Computed values

Formula	Space group	Case	Method	Remark	Result
the reaction cyclo[CH(O)CHCHCHCH]* → (Cp)* + O* on Pt(111)	-	-	rev-vdW-DF2	not checked against measurements	ΔrE for separately adsorbed species -0.20 eV
hydroxylated α-cristobalite SiO2(101) (single silanols, 4.9 OH/nm²)	-	band of the Si-O stretch of O bonded to Hf and Si (mixed with the Hf-O stretch of O bonded to Hf and Si; one mode per cell) at the reacting site before the step O-HfCl3* + H2Se → O-HfCl2(SeH)* + HCl (earlier: HfCl4 binds at O-H and loses Cl as HCl), simulation cell of 1.6 nm²	r2SCAN+rVV10	-	mean internuclear distance r of the bonds taking part in the stretch 1.620 Å; longitudinal Cartesian force constant between the bonded atoms 23.5 eV/Å²; band composition (share of the assigned motion) 54 %
hydroxylated monoclinic ZrO2(-111), with 4.5 bridging OH per nm²	-	C atom (in C7H11NZr; bonded to H, 2 C and Zr; one of 5 alike) of the adsorbed product of the step O-H* + O-Zr(C5H5)(NMe2)2* → (O)2Zr(C5H5)(NMe2)* + HNMe2 (earlier: ZrCp(NMe2)3 binds at O-H and loses NMe2 as HNMe2), coverage 0.75 per nm²	HSE06 ΔSCF on r2SCAN+rVV10 geometries	not checked against measurements; the product may have lower forms	ΔEB(C 1s) relative to C(H, 2 C, Zr) in gaseous ZrCp(NMe2)3 -0.83 eV
bare TiN(100)	-	F atom (bonded to C) of intact adsorbed CF, coverage 0.86 per nm²	PBEsol ΔSCF on r2SCAN+rVV10 geometries	not checked against measurements; at best metastable, as a reacted form is lower	F 1s BE shift (after adding the work function of the surface without adsorbates, reference: F attached to H in HF vapor) -5.88 eV
the reaction CN* → C* + N* on Ni/Si-terminated NiSi(111)	-	-	rev-vdW-DF2	this method missed its lab check	intrinsic activation energy of the surface step, from the adsorbed reactant 1.50 eV
hcp Ti(0001) / Al-terminated θ-CuAl2(110) junction	-	from bottom to top, 3:1 cell coincidence, strain no more than 3%, close-packed rows aligned	r2SCAN + Landauer transport	this method missed its lab check on sharp joins of pure metals; an idealized interface; a layer is distorted or partly rebuilt; may not be converged	spin-down channel area-specific resistance 12.4 fΩ m²
sixfold-coordinated site on the α-AlF3 (01-12) surface	-	reaction AlI2* + F* + SiI4(g) → AlI3* + SiFI3(g) at a top Al atom (originally bonded to 6 F), cell area 1.92 nm²	rev-vdW-DF2//r2SCAN+rVV10	not checked against measurements; a state may be metastable	reaction energy for uptake of the ligand 1.44 eV
ScAl	No. 221	molybdenum incorporated on the aluminum sublattice, chemical potentials bounded by the elemental phases or spontaneous vacancy formation, competing compounds not considered	r2SCAN	not checked against measurements	Mo impurity formation energy in the Sc-rich limit, referenced to bulk Mo -0.94 eV; Mo impurity formation energy in the Al-rich limit, referenced to bulk Mo 0.04 eV
aqueous Si-Si bond oxidation reaction Si(SiH3)(OH)2-SiH3 + HOCl (cluster model of silicon)	-	extra explicit H2O: 3, etchant: 1 mol/L, path: alternative to lowest found, mechanism: multistep oxidation	r2SCAN-D4/SMD//B3LYP-D4	this method missed its lab check; only the oxidant's O transfer was searched, and its Cl transfer may be much faster	Gibbs energy of activation at 25 °C taken as the largest increase from the reactants or any preceding minimum 54.2 kJ mol⁻¹
amorphous In-Ga-Zn-O (In:Ga:Zn = 2:1:3)	-	O atom (bonded to 3 In and 1 Zn; to 2 In and 2 Zn without the defect; 2.79 Å from the defect) at an O vacancy with one H 3.6 Å away (charge -1; as H on metal; the missing O was bonded to 1 In, 2 Ga and 1 Zn; the metals nearest to the vacant site are Ga at 1.3 Å, In at 1.7 Å, Zn at 2.7 Å, Ga at 3.1 Å and Zn at 3.3 Å)	HSE06 on r2SCAN geometries	such values missed their lab check; a learned potential made the glass; metals trap two of the electrons, and in HSE06 such forms are almost never as stable as charge +1	oxygen-17 quadrupolar coupling C_Q 2.74 MHz
AlP:Si (F-43m, [Si] = 1.5×10²¹ cm⁻³, 6.25% of the Al sublattice)	-	periodic neutral impurities, r2SCAN lattice of the undoped host, spin-orbit coupling neglected	HSE06 on r2SCAN geometries	not checked against measurements	number of free electrons per dopant atom 1; computed undoped host band gap 2.284 eV
the reaction Ru(C2H5)Cp(CO)2* → Ru(CH3CH)Cp(CO)2* + H* on Ru(0001) precovered with 3.1 C2H5 per nm²	-	1.59 nm² cell	harmonic transition-state theory on r2SCAN+rVV10//rev-vdW-DF2	the same calculation in rev-vdW-DF2 missed its lab check on clean surfaces' barriers; the barrier may be too high, as the path starts above the reactants' lowest state; any barrier to entering the layer is left out; may be too fast, as any rise to the separated fragments isn't counted	log10 of the probability of reaction per impinging gas molecule at 300 °C, provided the layer does not block it 0.0